DFT results

With PBEsol, we obtain for the band of the symmetric C-H stretch of CH3 bonded to C (the higher in wavenumber of 2 such; one mode per cell) at the reacting site after the step ZnEt2 → ZnEt* + Et* on pristine Ir(111) (slab model with a cell area of 1.0 nm²) (remark: the product may have lower forms) a mean bond length ⟨r⟩ of the stretching bonds of 1.106 Å.